DFT results

DFT-PBEsol run on diffusive transport of molybdenum along the Rh(111)/TiN(111) coincidence interface (TiN terminated by Ti), matched at 16:13 surface cells, rotated by 13.9°, TiN strained by -0.4% and -0.4% (remark: the same calculation in r2SCAN missed its lab check; an idealized interface; metastable, as the host can rebuild around the defect) finished: activation energy including any defect formation (along [-101]) = 3.85 eV, activation energy including any defect formation (along [1-21]) = 3.85 eV, activation energy in the easiest direction minus the bulk's = -0.38 eV, activation energy in the easiest direction minus the bulk's, plus the segregation energy = -0.22 eV
DFT-r2SCAN run on volume diffusion of palladium in rhodium (remark: this method missed its lab check) finished: activation energy including any defect formation = 3.57 eV
RPBE run on bulk diffusion of Cu in fcc Au (remark: the same calculation in r2SCAN missed its lab check) finished: activation energy including any defect formation = 0.79 eV
DFT-r2SCAN run on C in fcc Cu: grain-boundary diffusion, Σ9 (221)[1-10] symmetric tilt (remark: this method missed its lab check) finished: activation energy including any defect formation (along [1-10]) = 0.37 eV, activation energy including any defect formation (along [11-4]) = 1.19 eV, activation energy in the easiest direction minus the bulk's = -0.79 eV, activation energy in the easiest direction minus the bulk's, plus the segregation energy = -1.50 eV
RPBE run on O diffusion along the Σ7 (321)[-111] symmetric tilt grain boundary in bcc Mo (remark: the same calculation in r2SCAN missed its lab check) finished: activation energy including any defect formation (along [-111]) = 0.44 eV, activation energy including any defect formation (along [1-45]) = 2.35 eV
RPBE run on diffusive transport of hafnium along the Cu(111)/TiN(111) coincidence interface (TiN terminated by Ti), matched at 4:3 surface cells, rotated by 30°, TiN strained by -2.4% and -2.4% (remark: the same calculation in r2SCAN missed its lab check; an idealized interface) finished: activation energy including any defect formation (along [-101]) = 1.11 eV, activation energy including any defect formation (along [1-21]) = 1.11 eV
DFT-r2SCAN run on V diffusion in bulk hcp Ru (remark: this method missed its lab check) finished: activation energy including any defect formation = 4.96 eV
DFT-r2SCAN run on S diffusion along the coincident-site Ir(111)/Al₂O₃(0001) heterointerface (Al-terminated α-Al₂O₃), matched at 3:1 surface cells, rotated by 30°, Al2O3 strained by -1.1% and -1.1% (remark: this method missed its lab check; an idealized interface; the cell's two interfaces act on each other across the thin layer) finished: activation energy including any defect formation (along [-101]) = 2.14 eV, activation energy including any defect formation (along [1-21]) = 2.14 eV, activation energy in the easiest direction minus the bulk's = -0.57 eV, activation energy in the easiest direction minus the bulk's, plus the segregation energy = -2.04 eV
RPBE run on Al diffusion along the Σ5 (210)[001] symmetric tilt grain boundary in fcc Ir (remark: the same calculation in r2SCAN missed its lab check) finished: activation energy including any defect formation (along [001]) = 2.35 eV, activation energy including any defect formation (along [1-20]) = 2.94 eV, activation energy in the easiest direction minus the bulk's = -1.50 eV, activation energy in the easiest direction minus the bulk's, plus the segregation energy = -1.89 eV
RPBE run on B diffusion along the Σ11 (332)[1-10] symmetric tilt grain boundary in bcc W (remark: the same calculation in r2SCAN missed its lab check) finished: activation energy including any defect formation (along [1-10]) = 2.32 eV, activation energy including any defect formation (along [11-3]) = 1.00 eV, activation energy in the easiest direction minus the bulk's = -0.57 eV, activation energy in the easiest direction minus the bulk's, plus the segregation energy = -3.31 eV
RPBE run on oxygen diffusion along the CSL heterointerface of Mo(110) and Ru(0001), matched at 15:16 surface cells, rotated by 24.7°, Ru strained by 3% and 0.9% (remark: the same calculation in r2SCAN missed its lab check; an idealized interface) finished: activation energy including any defect formation (along [-111]) = 0.79 eV, activation energy including any defect formation (along [1-12]) = 0.79 eV
DFT-PBEsol run on Mg migration along the fcc Al Σ11 (113)[1-10] symmetric tilt GB (remark: the same calculation in r2SCAN missed its lab check) finished: activation energy including any defect formation (along [1-10]) = 1.01 eV, activation energy including any defect formation (along [33-2]) = 1.41 eV, activation energy in the easiest direction minus the bulk's = -0.32 eV, activation energy in the easiest direction minus the bulk's, plus the segregation energy = -0.45 eV
DFT-PBEsol run on H diffusion along the coincidence interface of Cu(111) with N-terminated wurtzite AlN(000-1), matched at 13:9 surface cells, rotated by 13.9°, AlN strained by -2.2% and -2.2% (remark: the same calculation in r2SCAN missed its lab check; an idealized interface; some host atoms leave their sites in the lowest form; the cell's two interfaces act on each other across the thin layer) finished: activation energy including any defect formation (along [-101]) = 0.96 eV, activation energy including any defect formation (along [1-21]) = 0.96 eV, activation energy in the easiest direction minus the bulk's = 0.55 eV, activation energy in the easiest direction minus the bulk's, plus the segregation energy = -0.38 eV